Within r2SCAN, TaMoC (P31m) is found to have a bulk modulus of 299 GPa.
Within r2SCAN+rVV10, half-Heusler HfPtPb (F-43m) is found to have a bulk modulus of 145 GPa.
Within r2SCAN, B2 PdCu (Pm-3m) is found to have a bulk modulus of 174 GPa.
Within r2SCAN+rVV10, Mg2HgSb2 (P3m1) is found to have a bulk modulus of 47 GPa.
Within PBE, Ca3Ir4Si4 (I-43m, cubic) is found to have a bulk modulus of 133 GPa.
Within PBE, D019 YMg3 is found to have a bulk modulus of 40 GPa.
EuHBr (P4/nmm, tetragonal) was studied in r2SCAN, where its bulk modulus equals 38 GPa.
Within PBE, SrBe3O4 (P-62c, hexagonal) is found to have a bulk modulus of 136 GPa.
Rh2Cu (P-3m1, trigonal) was studied in PBE, where its bulk modulus equals 211 GPa.
Within r2SCAN+rVV10, PbBeO2 (Pca2_1, orthorhombic) is found to have a bulk modulus of 49 GPa.
NaBaBi (P-62m, hexagonal) was studied in r2SCAN+rVV10, where its bulk modulus equals 27 GPa.
Rb2O2 (Immm, orthorhombic) was studied in r2SCAN+rVV10, where its bulk modulus equals 32 GPa.
Ho3Ta2B10 (P6/mmm, hexagonal) was studied in PBE, where its bulk modulus equals 217 GPa.
Within r2SCAN, BaHg2Sb2 (P-3m1, trigonal) is found to have a bulk modulus of 39 GPa.
LiThSi (I4/mmm) (no spin) was studied in r2SCAN, where its bulk modulus equals 41 GPa.
Within r2SCAN, GdScMg6 (Fm-3m, cubic) is found to have a bulk modulus of 42 GPa.